Computed values

1. Zr3Te (P4/mmm, no. 123): DFT-r2SCAN unscreened plasma energy of free electrons 3.84 eV, least unscreened plasma energy over polarisations 3.43 eV, lowest plasmon 17.70 eV, sunlight absorbed by an opaque piece 45 %, daylight through a 10 nm film 24 %, width of hyperbolic range 0.00 eV